Relaxed structures from a DFT study of V at the coincidence interface of Mo(110) with β-Si3N4(0001)

They can include metastable forms and reference structures, such as a clean host or a free molecule. Learned potentials proposed many of the starting structures, and made any amorphous part.

A slab (Mo90N64Si48V, net moment 1 μB), relaxed in r2SCAN with the first 43 atoms held:
203
Lattice="0 7.7175 0 -13.6428 0 0 0 0 36.51" pbc="T T F"
N -2.222 1.028 15.489
N -11.529 1.501 15.456
N -6.637 1.457 15.515
Si -1.19 2.458 15.539
N -9.056 4.964 15.523
N -4.761 5.199 15.489
N -13.46 5.405 15.544
Si -8.401 1.648 15.637
Si -4.013 3.615 15.604
N -2.261 3.849 15.639
Si -1.586 5.47 15.646
Si -10.848 7.625 15.613
Si -7.99 6.339 15.655
N -9.079 0.025 15.752
Si -12.052 2.371 16.849
Si -2.784 0.249 16.934
Si -5.623 1.343 16.92
N -0.108 2.521 16.851
Si -5.175 6.053 16.932
N -4.514 7.683 16.855
N -8.998 2.539 17.006
N -4.45 2.666 16.996
N -11.335 4.028 17.02
Si -9.538 4.213 17.011
Si -12.49 5.491 16.966
N -6.906 6.341 17.044
N -11.491 6.929 17.059
N -2.11 6.243 17.164
Mo -10.009 7.399 18.808
Mo -0.08 2.378 18.908
Mo -10.734 2.497 18.911
Mo -8.019 2.453 18.875
Mo -2.741 2.455 18.899
Mo -0.84 5.131 18.929
Mo -3.559 5.167 18.913
Mo -12.633 7.645 18.93
Mo -7.268 7.608 18.887
Mo -5.392 2.706 18.978
Mo -6.336 5.132 18.998
Mo -1.684 7.586 19.049
Mo -4.545 7.692 19.109
Mo -11.815 4.852 19.179
Mo -9.018 5.067 19.243
V -0.241 1.184 6.568
N -2.335 4.351 6.616
N -9.188 0.085 6.743
N -1.791 0.004 6.83
Si -0.756 3.563 6.777
N -11.944 1.256 6.947
N -6.68 1.487 6.905
N -9.172 4.982 6.931
N -4.948 5.341 6.855
Si -11 7.528 6.871
Si -3.955 4.104 7.1
N -0.038 5.18 7.09
Si -1.608 5.964 7.116
Si -8.263 1.48 7.165
Si -8.345 6.338 7.17
N -4.58 0.076 8.218
Si -5.61 1.507 8.202
N -4.417 2.873 8.247
N -11.418 3.874 8.249
Si -5.357 6.176 8.234
Si -2.827 0.08 8.32
Si -12.103 2.28 8.322
N -0.264 2.522 8.278
Si -9.65 4.103 8.276
N -8.983 2.456 8.368
Si -12.477 5.272 8.357
N -7.124 6.416 8.374
N -11.418 6.676 8.373
N -2.295 6.199 8.655
N -2.274 1.001 9.721
N -6.591 1.539 9.746
Si -1.264 2.419 9.743
N -4.891 5.272 9.746
N -9.123 0.03 9.776
N -11.645 1.426 9.774
Si -8.367 1.649 9.824
Si -4.062 3.703 9.776
N -2.292 3.82 9.805
N -9.129 4.893 9.796
N -13.441 5.314 9.847
Si -8.085 6.316 9.845
Si -10.894 7.549 9.799
Si -1.572 5.404 9.936
N -4.573 0.01 11.185
Si -2.81 0.182 11.197
Si -5.613 1.441 11.187
Si -12.128 2.283 11.204
N -0.251 2.417 11.187
N -4.546 2.842 11.212
N -11.399 3.887 11.23
Si -9.637 4.075 11.238
Si -5.309 6.12 11.198
N -8.874 2.482 11.259
Si -12.437 5.31 11.265
N -7.076 6.315 11.26
N -2.058 6.308 11.331
N -11.376 6.723 11.261
N -2.288 1.03 12.634
N -11.611 1.446 12.639
N -6.603 1.467 12.645
Si -1.234 2.445 12.64
N -4.818 5.256 12.642
N -9.093 0.032 12.729
Si -8.365 1.639 12.706
Si -4.037 3.672 12.671
N -2.274 3.863 12.698
N -9.108 4.914 12.678
N -13.427 5.344 12.711
Si -8.05 6.327 12.72
Si -10.851 7.572 12.699
Si -1.558 5.47 12.755
N -4.566 0.001 14.105
Si -2.806 0.193 14.079
Si -5.611 1.427 14.083
Si -12.104 2.323 14.052
N -0.224 2.449 14.063
N -8.862 2.484 14.148
N -4.526 2.812 14.112
N -11.38 3.931 14.145
Si -9.605 4.088 14.128
Si -12.422 5.352 14.131
Si -5.284 6.102 14.09
N -7.044 6.315 14.151
N -2.079 6.309 14.183
N -11.358 6.757 14.162
Mo -11.742 1.159 21.086
Mo -9.005 1.203 21.11
Mo -1.759 3.777 21.105
Mo -13.569 6.319 21.148
Mo -6.295 1.242 21.184
Mo -3.563 1.246 21.162
Mo -0.848 1.195 21.208
Mo -12.67 3.711 21.194
Mo -7.19 3.772 21.232
Mo -4.475 3.815 21.184
Mo -10.842 6.348 21.19
Mo -2.662 6.34 21.179
Mo -8.094 6.415 21.231
Mo -5.405 6.362 21.187
Mo -9.904 3.727 21.253
Mo -13.575 2.467 23.394
Mo -10.841 2.471 23.404
Mo -8.108 2.482 23.422
Mo -5.374 2.496 23.408
Mo -2.657 2.501 23.402
Mo -11.76 5.057 23.41
Mo -9.031 5.066 23.431
Mo -6.301 5.062 23.419
Mo -3.566 5.07 23.401
Mo -0.837 5.054 23.394
Mo -12.656 7.621 23.407
Mo -9.945 7.639 23.399
Mo -7.207 7.645 23.4
Mo -4.474 7.642 23.414
Mo -1.749 7.635 23.392
Mo -11.756 1.2 25.629
Mo -9.025 1.204 25.642
Mo -6.295 1.21 25.641
Mo -3.563 1.207 25.63
Mo -0.838 1.205 25.625
Mo -12.663 3.774 25.632
Mo -9.936 3.774 25.634
Mo -7.204 3.779 25.643
Mo -4.475 3.781 25.641
Mo -1.746 3.776 25.627
Mo -13.575 6.348 25.63
Mo -2.655 6.35 25.633
Mo -10.845 6.35 25.643
Mo -8.117 6.354 25.645
Mo -5.384 6.358 25.639
Mo -13.574 2.49 27.871
Mo -10.846 2.494 27.879
Mo -8.119 2.493 27.88
Mo -5.384 2.491 27.879
Mo -2.656 2.49 27.873
Mo -11.756 5.063 27.874
Mo -9.025 5.068 27.883
Mo -6.296 5.064 27.88
Mo -3.567 5.063 27.875
Mo -0.839 5.064 27.875
Mo -12.666 7.638 27.875
Mo -9.939 7.637 27.878
Mo -7.206 7.639 27.881
Mo -4.478 7.635 27.878
Mo -1.75 7.636 27.875
Mo -11.759 1.207 30.004
Mo -9.028 1.209 30.006
Mo -6.296 1.205 30.004
Mo -3.564 1.208 30.005
Mo -0.84 1.208 30.004
Mo -12.663 3.78 30.005
Mo -9.939 3.778 30.005
Mo -7.204 3.78 30.004
Mo -4.473 3.78 30.003
Mo -1.745 3.78 30
Mo -8.119 6.35 30.005
Mo -13.575 6.351 30.003
Mo -10.846 6.354 30.007
Mo -5.386 6.352 30.004
Mo -2.657 6.354 30.002

A slab (Mo89N64Si48V, net moment 0.1 μB), relaxed in r2SCAN with the first 43 atoms held:
202
Lattice="0 7.7175 0 -13.6428 0 0 0 0 36.51" pbc="T T F"
N -2.222 1.028 15.489
N -11.529 1.501 15.456
N -6.637 1.457 15.515
Si -1.19 2.458 15.539
N -9.056 4.964 15.523
N -4.761 5.199 15.489
N -13.46 5.405 15.544
Si -8.401 1.648 15.637
Si -4.013 3.615 15.604
N -2.261 3.849 15.639
Si -1.586 5.47 15.646
Si -10.848 7.625 15.613
Si -7.99 6.339 15.655
N -9.079 0.025 15.752
Si -12.052 2.371 16.849
Si -2.784 0.249 16.934
Si -5.623 1.343 16.92
N -0.108 2.521 16.851
Si -5.175 6.053 16.932
N -4.514 7.683 16.855
N -8.998 2.539 17.006
N -4.45 2.666 16.996
N -11.335 4.028 17.02
Si -9.538 4.213 17.011
Si -12.49 5.491 16.966
N -6.906 6.341 17.044
N -11.491 6.929 17.059
N -2.11 6.243 17.164
Mo -10.009 7.399 18.808
Mo -0.08 2.378 18.908
Mo -10.734 2.497 18.911
Mo -8.019 2.453 18.875
Mo -2.741 2.455 18.899
Mo -0.84 5.131 18.929
Mo -3.559 5.167 18.913
Mo -12.633 7.645 18.93
Mo -7.268 7.608 18.887
Mo -5.392 2.706 18.978
Mo -6.336 5.132 18.998
Mo -1.684 7.586 19.049
Mo -4.545 7.692 19.109
Mo -11.815 4.852 19.179
Mo -9.018 5.067 19.243
N -2.412 3.795 6.497
N -9.099 0.029 6.713
N -1.875 0.229 6.808
N -11.559 1.438 6.895
N -6.641 1.446 6.904
N -9.151 4.947 6.908
N -4.888 5.223 6.893
Si -10.787 0.058 7.145
Si -8.219 1.484 7.146
Si -3.953 3.922 7.079
N -0.087 5.214 7.13
Si -8.271 6.265 7.151
Si -1.35 6.432 7.174
Si -0.993 3.718 7.253
N -4.594 0.026 8.237
Si -5.61 1.453 8.237
Si -12.1 2.284 8.24
Si -5.301 6.112 8.231
Si -2.849 0.131 8.269
N -0.218 2.625 8.313
N -4.471 2.808 8.323
N -11.401 3.899 8.257
Si -9.633 4.082 8.263
N -8.933 2.447 8.364
Si -12.442 5.278 8.379
N -7.089 6.367 8.373
N -11.387 6.699 8.35
N -2.234 6.223 8.601
N -2.278 1.004 9.722
Si -1.248 2.401 9.745
N -2.272 3.824 9.748
N -9.125 0.025 9.761
N -11.676 1.431 9.754
N -6.597 1.494 9.769
Si -8.354 1.641 9.827
Si -4.069 3.679 9.782
N -9.122 4.884 9.785
N -4.857 5.258 9.766
N -13.42 5.354 9.848
Si -8.071 6.301 9.833
Si -10.896 7.575 9.832
Si -1.566 5.427 9.914
N -4.568 0.005 11.195
Si -2.808 0.184 11.187
Si -5.608 1.429 11.199
Si -12.132 2.286 11.191
N -0.252 2.418 11.191
N -4.537 2.831 11.229
N -11.397 3.889 11.229
Si -9.634 4.071 11.231
Si -5.298 6.115 11.2
N -8.873 2.477 11.257
Si -12.432 5.311 11.273
N -7.071 6.308 11.256
N -2.06 6.304 11.318
N -11.372 6.725 11.268
N -2.284 1.023 12.634
N -11.609 1.449 12.632
Si -1.236 2.44 12.641
N -4.817 5.254 12.648
N -9.09 0.032 12.725
N -6.601 1.466 12.653
Si -8.361 1.639 12.706
Si -4.038 3.67 12.676
N -2.274 3.861 12.685
N -9.107 4.912 12.673
N -13.427 5.346 12.71
Si -1.56 5.468 12.746
Si -8.047 6.323 12.715
Si -10.847 7.579 12.707
Si -12.103 2.324 14.05
N -4.565 0 14.109
Si -2.805 0.191 14.077
Si -5.609 1.426 14.087
N -0.224 2.45 14.062
N -8.863 2.484 14.148
N -4.523 2.81 14.117
N -11.38 3.932 14.144
Si -9.604 4.088 14.126
Si -12.423 5.352 14.132
Si -5.284 6.102 14.091
N -7.044 6.315 14.151
N -2.078 6.306 14.178
N -11.358 6.758 14.162
Mo -11.742 1.157 21.086
Mo -9.005 1.202 21.11
Mo -1.759 3.776 21.106
Mo -13.568 6.318 21.148
Mo -6.295 1.241 21.183
Mo -3.563 1.245 21.162
Mo -0.847 1.193 21.207
Mo -12.669 3.709 21.193
Mo -7.19 3.77 21.232
Mo -4.474 3.813 21.183
Mo -10.841 6.346 21.19
Mo -2.662 6.339 21.178
Mo -8.094 6.414 21.231
Mo -5.404 6.361 21.187
Mo -9.903 3.726 21.252
Mo -13.573 2.464 23.395
Mo -10.84 2.469 23.404
Mo -8.108 2.479 23.421
Mo -5.374 2.493 23.407
Mo -2.656 2.498 23.402
Mo -11.759 5.054 23.41
Mo -9.03 5.064 23.43
Mo -6.301 5.059 23.418
Mo -3.565 5.067 23.402
Mo -0.834 5.051 23.392
Mo -12.654 7.619 23.405
Mo -9.944 7.636 23.399
Mo -7.205 7.643 23.401
Mo -4.473 7.639 23.413
Mo -1.747 7.631 23.391
Mo -11.754 1.195 25.629
Mo -9.023 1.201 25.643
Mo -6.295 1.207 25.638
Mo -3.562 1.203 25.623
Mo -0.835 1.198 25.621
Mo -12.662 3.768 25.632
Mo -9.935 3.77 25.635
Mo -7.202 3.778 25.644
Mo -4.475 3.78 25.638
Mo -1.746 3.768 25.629
Mo -13.574 6.341 25.63
Mo -10.842 6.346 25.644
Mo -2.652 6.343 25.629
Mo -8.115 6.351 25.646
Mo -5.381 6.358 25.642
Mo -13.575 2.484 27.871
Mo -10.846 2.489 27.881
Mo -8.115 2.487 27.878
Mo -5.377 2.484 27.876
Mo -2.659 2.481 27.865
Mo -11.756 5.057 27.875
Mo -9.022 5.063 27.883
Mo -6.293 5.058 27.878
Mo -3.565 5.058 27.874
Mo -0.838 5.059 27.872
Mo -12.666 7.633 27.874
Mo -9.936 7.632 27.88
Mo -7.202 7.635 27.881
Mo -4.47 7.634 27.87
Mo -1.753 7.632 27.872
V -3.562 1.202 29.934
Mo -11.762 1.202 29.998
Mo -9.023 1.202 30
Mo -6.275 1.2 29.995
Mo -0.858 1.201 29.995
Mo -12.669 3.779 30.004
Mo -9.937 3.77 30.001
Mo -7.197 3.777 29.999
Mo -4.471 3.761 29.995
Mo -1.762 3.757 29.99
Mo -13.579 6.342 29.997
Mo -8.11 6.338 30.004
Mo -10.846 6.35 30.003
Mo -5.364 6.364 29.994
Mo -2.655 6.36 29.994

A slab (Mo89N64Si48V), relaxed in r2SCAN with the first 43 atoms held:
202
Lattice="0 7.7175 0 -13.6428 0 0 0 0 36.51" pbc="T T F"
N -2.222 1.028 15.489
N -11.529 1.501 15.456
N -6.637 1.457 15.515
Si -1.19 2.458 15.539
N -9.056 4.964 15.523
N -4.761 5.199 15.489
N -13.46 5.405 15.544
Si -8.401 1.648 15.637
Si -4.013 3.615 15.604
N -2.261 3.849 15.639
Si -1.586 5.47 15.646
Si -10.848 7.625 15.613
Si -7.99 6.339 15.655
N -9.079 0.025 15.752
Si -12.052 2.371 16.849
Si -2.784 0.249 16.934
Si -5.623 1.343 16.92
N -0.108 2.521 16.851
Si -5.175 6.053 16.932
N -4.514 7.683 16.855
N -8.998 2.539 17.006
N -4.45 2.666 16.996
N -11.335 4.028 17.02
Si -9.538 4.213 17.011
Si -12.49 5.491 16.966
N -6.906 6.341 17.044
N -11.491 6.929 17.059
N -2.11 6.243 17.164
Mo -10.009 7.399 18.808
Mo -0.08 2.378 18.908
Mo -10.734 2.497 18.911
Mo -8.019 2.453 18.875
Mo -2.741 2.455 18.899
Mo -0.84 5.131 18.929
Mo -3.559 5.167 18.913
Mo -12.633 7.645 18.93
Mo -7.268 7.608 18.887
Mo -5.392 2.706 18.978
Mo -6.336 5.132 18.998
Mo -1.684 7.586 19.049
Mo -4.545 7.692 19.109
Mo -11.815 4.852 19.179
Mo -9.018 5.067 19.243
N -2.412 3.797 6.497
N -9.1 0.029 6.713
N -1.875 0.23 6.809
N -11.559 1.438 6.895
N -6.642 1.446 6.904
N -9.152 4.947 6.908
N -4.89 5.223 6.892
Si -10.788 0.059 7.145
Si -8.22 1.484 7.145
Si -3.955 3.923 7.079
N -0.087 5.214 7.13
Si -8.271 6.265 7.151
Si -1.351 6.432 7.174
Si -0.994 3.718 7.253
N -4.595 0.027 8.236
Si -5.611 1.453 8.237
Si -12.101 2.284 8.24
Si -5.302 6.112 8.23
Si -2.85 0.131 8.269
N -0.219 2.625 8.312
N -4.471 2.808 8.322
N -11.402 3.899 8.256
Si -9.634 4.083 8.263
N -8.934 2.448 8.364
Si -12.443 5.279 8.379
N -7.089 6.367 8.372
N -11.388 6.699 8.35
N -2.235 6.224 8.601
N -2.278 1.005 9.723
Si -1.248 2.401 9.744
N -2.272 3.825 9.748
N -9.126 0.025 9.761
N -11.677 1.431 9.753
N -6.598 1.495 9.77
Si -8.354 1.641 9.828
Si -4.069 3.679 9.781
N -9.123 4.884 9.786
N -4.858 5.258 9.765
N -13.42 5.354 9.849
Si -8.072 6.302 9.833
Si -10.897 7.575 9.832
Si -1.566 5.427 9.914
N -4.568 0.005 11.195
Si -2.808 0.185 11.187
Si -5.608 1.43 11.199
Si -12.133 2.287 11.191
N -0.252 2.418 11.191
N -4.538 2.831 11.228
N -11.398 3.889 11.229
Si -9.634 4.072 11.232
Si -5.299 6.115 11.199
N -8.874 2.477 11.257
Si -12.432 5.312 11.273
N -7.072 6.308 11.256
N -2.061 6.304 11.318
N -11.372 6.725 11.268
N -2.284 1.023 12.634
N -11.61 1.449 12.632
Si -1.236 2.44 12.641
N -4.817 5.254 12.648
N -9.09 0.032 12.725
N -6.601 1.466 12.653
Si -8.361 1.639 12.706
Si -4.038 3.67 12.676
N -2.274 3.861 12.685
N -9.107 4.912 12.673
N -13.427 5.346 12.71
Si -1.56 5.469 12.747
Si -8.047 6.324 12.715
Si -10.847 7.579 12.707
Si -12.103 2.324 14.05
N -4.565 0 14.109
Si -2.805 0.191 14.077
Si -5.609 1.426 14.087
N -8.863 2.484 14.148
N -0.224 2.45 14.062
N -4.524 2.81 14.117
N -11.38 3.932 14.144
Si -9.605 4.088 14.126
Si -12.423 5.352 14.132
Si -5.284 6.102 14.091
N -7.044 6.315 14.151
N -2.078 6.306 14.178
N -11.358 6.758 14.162
Mo -11.741 1.157 21.085
Mo -9.004 1.202 21.109
Mo -1.759 3.776 21.105
Mo -13.568 6.318 21.148
Mo -6.294 1.241 21.184
Mo -3.563 1.245 21.162
Mo -0.847 1.193 21.208
Mo -12.669 3.71 21.193
Mo -7.189 3.77 21.233
Mo -4.475 3.813 21.183
Mo -10.841 6.347 21.19
Mo -2.662 6.338 21.179
Mo -8.093 6.414 21.231
Mo -5.404 6.361 21.187
Mo -9.902 3.726 21.252
Mo -13.572 2.465 23.393
Mo -10.839 2.469 23.404
Mo -8.105 2.481 23.422
Mo -5.373 2.493 23.408
Mo -2.657 2.498 23.402
Mo -11.758 5.055 23.409
Mo -9.027 5.064 23.43
Mo -6.299 5.06 23.421
Mo -3.566 5.067 23.401
Mo -0.835 5.051 23.393
Mo -12.655 7.619 23.406
Mo -9.942 7.637 23.399
Mo -7.205 7.643 23.4
Mo -4.473 7.638 23.413
Mo -1.748 7.632 23.391
Mo -11.753 1.196 25.627
Mo -9.021 1.202 25.639
Mo -6.293 1.206 25.636
Mo -3.564 1.202 25.626
Mo -0.837 1.201 25.622
Mo -12.66 3.77 25.631
Mo -9.931 3.77 25.632
Mo -4.479 3.781 25.643
Mo -1.746 3.771 25.624
Mo -13.574 6.343 25.629
Mo -10.841 6.347 25.64
Mo -8.109 6.346 25.648
Mo -5.389 6.346 25.646
Mo -2.657 6.346 25.63
Mo -7.195 3.783 25.65
Mo -13.571 2.486 27.867
Mo -10.839 2.489 27.875
Mo -8.105 2.492 27.867
Mo -5.388 2.498 27.866
Mo -2.658 2.487 27.867
Mo -11.747 5.058 27.87
Mo -9.005 5.062 27.872
V -6.293 5.059 27.865
Mo -3.582 5.059 27.864
Mo -0.843 5.059 27.871
Mo -12.663 7.632 27.872
Mo -9.931 7.63 27.872
Mo -7.197 7.623 27.869
Mo -4.486 7.626 27.865
Mo -1.752 7.631 27.869
Mo -11.753 1.199 29.995
Mo -9.019 1.203 29.992
Mo -6.293 1.2 29.991
Mo -3.569 1.202 29.991
Mo -0.841 1.205 29.995
Mo -12.658 3.775 29.995
Mo -9.926 3.768 29.994
Mo -7.19 3.786 29.973
Mo -4.49 3.788 29.976
Mo -1.747 3.776 29.989
Mo -13.575 6.344 29.992
Mo -10.839 6.346 29.996
Mo -8.097 6.331 29.978
Mo -5.395 6.335 29.973
Mo -2.665 6.353 29.99

A slab (Mo90N64Si48V, net moment 2.2 μB), relaxed in r2SCAN with the first 43 atoms held:
203
Lattice="0 7.7175 0 -13.6428 0 0 0 0 36.51" pbc="T T F"
N -2.222 1.028 15.489
N -11.529 1.501 15.456
N -6.637 1.457 15.515
Si -1.19 2.458 15.539
N -9.056 4.964 15.523
N -4.761 5.199 15.489
N -13.46 5.405 15.544
Si -8.401 1.648 15.637
Si -4.013 3.615 15.604
N -2.261 3.849 15.639
Si -1.586 5.47 15.646
Si -10.848 7.625 15.613
Si -7.99 6.339 15.655
N -9.079 0.025 15.752
Si -12.052 2.371 16.849
Si -2.784 0.249 16.934
Si -5.623 1.343 16.92
N -0.108 2.521 16.851
Si -5.175 6.053 16.932
N -4.514 7.683 16.855
N -8.998 2.539 17.006
N -4.45 2.666 16.996
N -11.335 4.028 17.02
Si -9.538 4.213 17.011
Si -12.49 5.491 16.966
N -6.906 6.341 17.044
N -11.491 6.929 17.059
N -2.11 6.243 17.164
Mo -10.009 7.399 18.808
Mo -0.08 2.378 18.908
Mo -10.734 2.497 18.911
Mo -8.019 2.453 18.875
Mo -2.741 2.455 18.899
Mo -0.84 5.131 18.929
Mo -3.559 5.167 18.913
Mo -12.633 7.645 18.93
Mo -7.268 7.608 18.887
Mo -5.392 2.706 18.978
Mo -6.336 5.132 18.998
Mo -1.684 7.586 19.049
Mo -4.545 7.692 19.109
Mo -11.815 4.852 19.179
Mo -9.018 5.067 19.243
N -2.412 3.796 6.497
N -9.099 0.028 6.713
N -1.875 0.228 6.807
N -11.559 1.437 6.895
N -6.641 1.444 6.904
N -9.151 4.946 6.907
N -4.889 5.222 6.893
Si -10.787 0.058 7.145
Si -8.219 1.482 7.145
Si -3.955 3.921 7.078
N -0.086 5.213 7.13
Si -8.27 6.263 7.15
Si -1.349 6.431 7.173
Si -0.993 3.717 7.252
N -4.594 0.025 8.236
Si -5.61 1.452 8.237
Si -12.1 2.283 8.24
Si -5.301 6.11 8.23
Si -2.849 0.129 8.268
N -0.218 2.624 8.312
N -4.471 2.807 8.322
N -11.401 3.898 8.256
Si -9.633 4.081 8.263
N -8.933 2.446 8.364
Si -12.442 5.277 8.379
N -7.089 6.366 8.372
N -11.387 6.698 8.35
N -2.232 6.222 8.601
N -2.277 1.003 9.722
Si -1.247 2.4 9.744
N -2.271 3.823 9.748
N -9.125 0.024 9.761
N -11.676 1.43 9.753
N -6.597 1.494 9.77
Si -8.354 1.64 9.827
Si -4.068 3.678 9.781
N -9.122 4.883 9.785
N -4.857 5.257 9.765
N -13.419 5.353 9.848
Si -8.071 6.301 9.833
Si -10.896 7.574 9.832
Si -1.565 5.425 9.914
N -4.568 0.004 11.194
Si -2.807 0.184 11.187
Si -5.607 1.429 11.199
Si -12.132 2.286 11.191
N -0.252 2.417 11.191
N -4.537 2.83 11.228
N -11.397 3.889 11.229
Si -9.634 4.071 11.231
Si -5.298 6.114 11.199
N -8.873 2.476 11.257
Si -12.432 5.311 11.273
N -7.071 6.307 11.255
N -2.06 6.303 11.318
N -11.371 6.725 11.268
N -2.283 1.023 12.634
N -11.609 1.448 12.632
Si -1.236 2.44 12.641
N -4.817 5.254 12.648
N -9.09 0.031 12.725
N -6.601 1.466 12.653
Si -8.361 1.638 12.706
Si -4.038 3.669 12.676
N -2.274 3.86 12.685
N -9.107 4.912 12.673
N -13.427 5.346 12.71
Si -1.56 5.468 12.746
Si -8.046 6.323 12.715
Si -10.847 7.578 12.707
Si -12.103 2.324 14.05
N -4.565 0 14.109
Si -2.805 0.191 14.077
Si -5.609 1.426 14.087
N -0.224 2.45 14.062
N -8.863 2.483 14.147
N -4.523 2.81 14.117
N -11.38 3.932 14.144
Si -9.604 4.088 14.126
Si -12.423 5.352 14.132
Si -5.284 6.102 14.091
N -7.044 6.314 14.15
N -2.078 6.305 14.178
N -11.358 6.758 14.162
Mo -11.742 1.158 21.087
Mo -9.004 1.202 21.112
Mo -1.757 3.777 21.105
Mo -13.568 6.318 21.149
Mo -6.295 1.242 21.185
Mo -3.562 1.246 21.162
Mo -0.847 1.194 21.208
Mo -12.668 3.711 21.193
Mo -7.188 3.771 21.233
Mo -4.474 3.814 21.185
Mo -10.841 6.347 21.191
Mo -2.661 6.34 21.179
Mo -8.093 6.413 21.232
Mo -5.404 6.361 21.187
Mo -9.901 3.726 21.253
Mo -13.572 2.465 23.395
Mo -10.839 2.471 23.405
Mo -8.104 2.481 23.424
Mo -5.373 2.493 23.41
Mo -2.656 2.498 23.404
Mo -11.758 5.055 23.412
Mo -9.027 5.066 23.432
Mo -6.299 5.059 23.42
Mo -3.566 5.066 23.398
Mo -0.836 5.051 23.396
Mo -12.652 7.62 23.408
Mo -9.94 7.639 23.396
Mo -7.203 7.643 23.4
Mo -4.473 7.639 23.415
Mo -1.747 7.633 23.394
Mo -11.751 1.195 25.629
Mo -9.021 1.2 25.642
Mo -6.293 1.206 25.643
Mo -3.563 1.207 25.628
Mo -0.837 1.2 25.622
Mo -12.659 3.772 25.629
Mo -9.931 3.767 25.633
Mo -7.201 3.775 25.645
Mo -4.473 3.779 25.641
Mo -1.745 3.775 25.627
Mo -13.573 6.344 25.626
Mo -10.841 6.345 25.645
Mo -2.653 6.348 25.635
Mo -8.116 6.351 25.648
Mo -5.38 6.354 25.642
Mo -13.57 2.486 27.847
Mo -10.837 2.493 27.876
Mo -8.116 2.489 27.881
Mo -5.38 2.485 27.88
Mo -2.658 2.483 27.871
Mo -11.743 5.074 27.855
Mo -9.022 5.063 27.884
Mo -6.291 5.06 27.883
Mo -3.56 5.051 27.879
Mo -0.832 5.066 27.869
Mo -12.665 7.628 27.868
Mo -9.94 7.641 27.883
Mo -7.206 7.635 27.884
Mo -4.474 7.632 27.879
Mo -1.757 7.617 27.855
Mo -9.034 1.203 30.017
Mo -6.291 1.198 30.009
Mo -3.577 1.222 30.023
Mo -0.836 1.196 30.016
Mo -12.66 3.78 30.018
Mo -9.919 3.755 30.022
Mo -7.202 3.778 30.009
Mo -4.461 3.775 30.014
Mo -13.572 6.345 30.03
Mo -10.851 6.347 29.998
Mo -8.114 6.344 30.006
Mo -5.384 6.349 30.005
Mo -2.645 6.351 29.994
Mo -11.771 1.22 30.07
Mo -1.727 3.759 30.066
V -13.575 2.491 31.916
